DFT (r2SCAN) gives a L21 TiMn2Ge(1 1 0) slab (film 4.1 angstroms in thickness) (remark: doubtful) a density of electronic states g(E) within roughly 0.2 eV on either side of the Fermi level of 0.522 states/eV per atom, a near-EF spin polarization of -15.80 % and a largest on-site spin moment of 2.770 Bohr magnetons.
sX-LDA predicts that a thin film exposing the (100) face of ordered Cd0.5Hg0.5S (~10 Å thick ({110} of the parent cubic lattice), outermost S replaced by Se) has a VBM depth below vacuum of 6.17 eV.